First-principles data

Calculations on Bi2GaMgPd8Mn4 (#12) with DFT-HSE06 yield a volume of 16.7 Å³/atom.
Calculations on Te2Se (#160) (under biaxial strain of -2.4% in the (0001) plane) with rev-vdW-DF2 yield an E(ε) − E(0) of 8.319 meV/atom and a ⟨σ∥⟩ (tension positive) of -1.855 GPa.
Calculations on C22H12S2 (#4) (pressurized to 4 GPa) with vdW-DF-cx yield a theoretical band gap of 1.13 eV.
With HSE06+D3, we obtain for 1T-PtS2 (applied [11-20]–[0001] shear of +6.75%) (remark: doubtful) an orientationally averaged effective hole mass (harmonic average) of 0.572 m₀.